Calculated properties

## a-InGaZnO (In:Ga:Zn = 5:1:6), In atom (bonded to 4 O; to 5 O without the defect; 2.40 Å from the defect) at an O vacancy (charge 0; the missing O was bonded to 1 In, 1 Ga and 1 Zn; nearest metals Ga at 1.5 Å, Zn at 1.7 Å, In at 2.4 Å, Zn at 3.2 Å and In at 3.7 Å)
LAK on r2SCAN geometries results
remark: such values missed their lab check, which had only other elements; a learned potential made the glass
¹¹⁵In nuclear quadrupole coupling constant (C_Q): -279 MHz

## a-InGaZnO (In:Ga:Zn = 2:1:1), In atom (bonded to 5 O at 2.06 to 2.22 Å), quenched structure 7, no defects
HSE06 on r2SCAN geometries results
remark: such values missed their lab check, which had only other elements; a learned potential made the glass
¹¹⁵In nuclear quadrupole coupling constant (C_Q): -171 MHz

## a-InGaZnO (In:Ga:Zn = 3:1:1), In atom (bonded to 6 O at 2.17 to 2.30 Å), quenched structure 2, no defects
r2SCAN with semicore states results
remark: such values missed their lab check, which had only other elements; a learned potential made the glass; the sign means little, as η is near 1
¹¹⁵In nuclear quadrupole coupling constant (C_Q): 119 MHz

## amorphous In-Ga-Zn oxide (In:Ga:Zn = 2:2:1), In atom (with a share of the trapped electrons; neighbours O at 2.18, 2.19, 2.22, 2.23 and 2.37 Å; nearest metal In at 2.79 Å; 2.87 Å from the defect) at interstitial H (charge -1; as a hydroxyl; nearest metals Zn at 2.4 Å, Zn at 2.5 Å, In at 2.8 Å, In at 2.9 Å and In at 2.9 Å)
LAK on r2SCAN geometries results
remark: such values missed their lab check, which had only other elements; a learned potential made the glass; metals trap two of the electrons, and in HSE06 such forms are almost never as stable as charge +1; includes a lasting rearrangement of the glass
¹¹⁵In nuclear quadrupole coupling constant (C_Q): -190 MHz
asymmetry ηQ of the quadrupole coupling tensor: 0.56

## a-InGaZnO (In:Ga:Zn = 1:3:2), In atom (bonded to 4 O and 1 H; to 5 O without the defect; 2.07 Å from the defect) at an O vacancy holding one H (charge +1; as H on metal; the missing O was bonded to 1 In, 1 Ga and 1 Zn; nearest metals Zn at 1.8 Å, In at 2.2 Å, Ga at 2.7 Å, Zn at 3.3 Å and Zn at 3.7 Å)
r²SCAN results
remark: such values missed their lab check, which had only other elements; a learned potential made the glass; the sign means little, as η is near 1
¹¹⁵In nuclear quadrupole coupling constant (C_Q): -272 MHz
asymmetry ηQ of the quadrupole coupling tensor: 0.99

## a-InGaZnO (In:Ga:Zn = 5:1:3), In atom (bonded to 6 O; 3.76 Å from the defect) at interstitial H (charge -1; as H on metal; nearest metals Zn at 1.7 Å, Zn at 1.8 Å, Zn at 1.9 Å, In at 3.3 Å and In at 3.3 Å)
HSE06 on r2SCAN geometries results
remark: such values missed their lab check, which had only other elements; a learned potential made the glass; usually not the lowest form at this charge
¹¹⁵In nuclear quadrupole coupling constant (C_Q): -179 MHz

## non-crystalline InGaZnO₄, In atom (bonded to 5 O; 3.47 Å from the defect) at interstitial H (charge -1; as H on metal; nearest metals Ga at 1.6 Å, Ga at 2.1 Å, Zn at 3.3 Å, In at 3.3 Å and Ga at 3.3 Å)
r²SCAN results
remark: such values missed their lab check, which had only other elements; a learned potential made the glass; usually not the lowest form at this charge; the sign means little, as η is near 1
¹¹⁵In nuclear quadrupole coupling constant (C_Q): -197 MHz
asymmetry ηQ of the quadrupole coupling tensor: 0.95

## amorphous In-Ga-Zn oxide (In:Ga:Zn = 4:2:3), In atom (with a share of the trapped electrons; neighbours O at 2.10, 2.11 and 2.16 Å; nearest metal Zn at 2.65 Å; 2.86 Å from the defect) at interstitial H (charge -1; as a hydroxyl; nearest metals In at 2.6 Å, In at 2.8 Å, Zn at 2.8 Å, In at 2.9 Å and Zn at 3.0 Å)
LAK on r2SCAN geometries results
remark: such values missed their lab check, which had only other elements; a learned potential made the glass; it may ionize in a larger cell; metals trap two of the electrons, and in HSE06 such forms are almost never as stable as charge +1
¹¹⁵In nuclear quadrupole coupling constant (C_Q): -266 MHz
asymmetry ηQ of the quadrupole coupling tensor: 0.52

## amorphous In-Zn oxide (In:Zn = 2:1), In atom (bonded to 6 O; 3.74 Å from the defect) at interstitial H (charge -1; as H on metal; nearest metals In at 1.9 Å, In at 2.1 Å, In at 3.6 Å, In at 3.7 Å and In at 3.8 Å)
LAK on r2SCAN geometries results
remark: such values missed their lab check, which had only other elements; a learned potential made the glass; usually not the lowest form at this charge; the sign means little, as η is near 1
¹¹⁵In nuclear quadrupole coupling constant (C_Q): 215 MHz

## a-InGaZnO (In:Ga:Zn = 10:1:1), In atom (bonded to 6 O at 2.10 to 2.28 Å), quenched structure 2, no defects
r2SCAN with semicore states results
remark: such values missed their lab check, which had only other elements; a learned potential made the glass
¹¹⁵In nuclear quadrupole coupling constant (C_Q): 85 MHz

## a-InGaZnO (In:Ga:Zn = 2:1:3), In atom (neighbours O at 2.13, 2.13, 2.20, 2.20 and 2.58 Å; H at 1.88 Å; nearest metal In at 3.16 Å; 1.88 Å from the defect) at an O vacancy holding two H (charge 0; as two H on metals; the missing O was bonded to 1 In and 2 Zn; nearest metals Zn at 2.2 Å, In at 2.2 Å, Zn at 2.4 Å, In at 2.9 Å and Zn at 3.2 Å)
LAK on r2SCAN geometries results
remark: such values missed their lab check, which had only other elements; a learned potential made the glass
¹¹⁵In nuclear quadrupole coupling constant (C_Q): 219 MHz
asymmetry ηQ of the quadrupole coupling tensor: 0.55

## amorphous ternary oxide containing indium and zinc in a mole ratio of 1 to 2, In atom (bonded to 5 O; 3.56 Å from the defect) at interstitial H (charge -1; as a hydroxyl; nearest metals Zn at 2.3 Å, Zn at 2.6 Å, Zn at 2.6 Å, Zn at 2.6 Å and Zn at 2.7 Å)
LAK on r2SCAN geometries results
remark: such values missed their lab check, which had only other elements; a learned potential made the glass; it may ionize in a larger cell; metals trap two of the electrons, and in HSE06 such forms are almost never as stable as charge +1; the sign means little, as η is near 1
¹¹⁵In nuclear quadrupole coupling constant (C_Q): 153 MHz

## non-crystalline In₂O₃, In atom (bonded to 6 O; 2.51 Å from the defect) at interstitial H (charge -1; as a hydroxyl; nearest metals In at 2.4 Å, In at 2.5 Å, In at 2.6 Å, In at 2.8 Å and In at 3.1 Å)
r²SCAN results
remark: such values missed their lab check, which had only other elements; a learned potential made the glass; the structure isn't a minimum in HSE06; metals trap two of the electrons, and in HSE06 such forms are almost never as stable as charge +1; includes a lasting rearrangement of the glass
¹¹⁵In nuclear quadrupole coupling constant (C_Q): 200 MHz
asymmetry ηQ of the quadrupole coupling tensor: 0.59

## amorphous ternary oxide containing indium and gallium in a mole ratio of 1 to 2, In atom (bonded to 5 O and 1 H; to 5 O without the defect; 2.12 Å from the defect) at an O vacancy holding one H (charge +1; as H on metal; the missing O was bonded to 4 In; nearest metals In at 2.1 Å, In at 2.2 Å, In at 2.3 Å, Ga at 3.3 Å and In at 3.6 Å)
LAK on r2SCAN geometries results
remark: such values missed their lab check, which had only other elements; a learned potential made the glass
¹¹⁵In nuclear quadrupole coupling constant (C_Q): 159 MHz

## a-InGaZnO (In:Ga:Zn = 3:2:1), In atom (bonded to 5 O at 2.03 to 2.36 Å), quenched structure 1, no defects
HSE06 on r2SCAN geometries results
remark: such values missed their lab check, which had only other elements; a learned potential made the glass
¹¹⁵In nuclear quadrupole coupling constant (C_Q): -410 MHz

## amorphous ternary oxide containing indium and gallium in a mole ratio of 3 to 1, In atom (bonded to 5 O; to 6 O without the defect; 2.30 Å from the defect) at an O vacancy (charge +2; the missing O was bonded to 4 In; nearest metals In at 2.3 Å, In at 2.3 Å, In at 2.5 Å, In at 3.0 Å and In at 3.2 Å)
r²SCAN results
remark: such values missed their lab check, which had only other elements; a learned potential made the glass; includes a lasting rearrangement of the glass
¹¹⁵In nuclear quadrupole coupling constant (C_Q): -106 MHz
asymmetry ηQ of the quadrupole coupling tensor: 0.87

## a-InGaZnO (In:Ga:Zn = 2:3:1), In atom (bonded to 5 O at 2.05 to 2.28 Å), quenched structure 2, no defects
HSE06 on r2SCAN geometries results
remark: such values missed their lab check, which had only other elements; a learned potential made the glass
¹¹⁵In nuclear quadrupole coupling constant (C_Q): -217 MHz

## amorphous ternary oxide containing indium and zinc in a mole ratio of 5 to 1, In atom (neighbours O at 2.08, 2.13, 2.15, 2.18 and 2.21 Å; H at 1.89 Å; nearest metal Zn at 3.13 Å; 1.89 Å from the defect) at an O vacancy holding one H (charge +1; as H on metal; the missing O was bonded to 4 In; nearest metals In at 2.2 Å, In at 2.3 Å, In at 2.5 Å, In at 2.7 Å and Zn at 2.9 Å)
LAK on r2SCAN geometries results
remark: such values missed their lab check, which had only other elements; a learned potential made the glass
¹¹⁵In nuclear quadrupole coupling constant (C_Q): 143 MHz
asymmetry ηQ of the quadrupole coupling tensor: 0.66

## a-InGaZnO (In:Ga:Zn = 4:1:1), In atom (bonded to 6 O; 2.87 Å from the defect) at interstitial H (charge +1; as a hydroxyl; nearest metals In at 2.7 Å, In at 2.8 Å, In at 2.9 Å, In at 3.0 Å and In at 3.1 Å)
r²SCAN results
remark: such values missed their lab check, which had only other elements; a learned potential made the glass; includes a lasting rearrangement of the glass
¹¹⁵In nuclear quadrupole coupling constant (C_Q): 227 MHz
asymmetry ηQ of the quadrupole coupling tensor: 0.32

## amorphous ternary oxide containing indium and zinc in a mole ratio of 1 to 1, In atom (bonded to 5 O; 3.93 Å from the defect) at interstitial H (charge +1; as a hydroxyl; nearest metals Zn at 2.4 Å, Zn at 2.6 Å, In at 2.6 Å, In at 2.8 Å and In at 3.0 Å)
HSE06 on r2SCAN geometries results
remark: such values missed their lab check, which had only other elements; a learned potential made the glass
¹¹⁵In nuclear quadrupole coupling constant (C_Q): -440 MHz

## amorphous ternary oxide containing indium and zinc in a mole ratio of 1 to 3, In atom (bonded to 6 O at 2.11 to 2.38 Å), quenched structure 2, no defects
HSE06 on r2SCAN geometries results
remark: such values missed their lab check, which had only other elements; a learned potential made the glass
¹¹⁵In nuclear quadrupole coupling constant (C_Q): 239 MHz

## a-InGaZnO (In:Ga:Zn = 3:1:2), In atom (bonded to 6 O; 3.82 Å from the defect) at an O vacancy holding two H (charge 0; as two H on metals; the missing O was bonded to 2 In, 1 Ga and 1 Zn; nearest metals In at 2.1 Å, In at 2.1 Å, Ga at 2.3 Å, Zn at 2.8 Å and Ga at 3.3 Å)
r²SCAN results
remark: such values missed their lab check, which had only other elements; a learned potential made the glass; includes a lasting rearrangement of the glass
¹¹⁵In nuclear quadrupole coupling constant (C_Q): -281 MHz
asymmetry ηQ of the quadrupole coupling tensor: 0.77

## amorphous In-Ga-Zn oxide (In:Ga:Zn = 2:1:2), In atom (bonded to 5 O and 1 H; to 6 O without the defect; 2.01 Å from the defect) at an O vacancy holding two H (charge +2; as one H on metal and a hydroxyl; the missing O was bonded to 2 In and 2 Zn; nearest metals In at 2.2 Å, In at 2.6 Å, Zn at 2.7 Å, Zn at 3.0 Å and In at 3.8 Å)
HSE06 on r2SCAN geometries results
remark: such values missed their lab check, which had only other elements; a learned potential made the glass; the structure isn't a minimum in HSE06
¹¹⁵In nuclear quadrupole coupling constant (C_Q): 208 MHz

## amorphous In-Zn oxide (In:Zn = 1:5), In atom (bonded to 5 O; 3.35 Å from the defect) at an O vacancy (charge 0; the missing O was bonded to 4 Zn; nearest metals Zn at 1.5 Å, Zn at 1.8 Å, Zn at 2.0 Å, Zn at 2.4 Å and Zn at 3.2 Å)
LAK on r2SCAN geometries results
remark: such values missed their lab check, which had only other elements; a learned potential made the glass
¹¹⁵In nuclear quadrupole coupling constant (C_Q): 125 MHz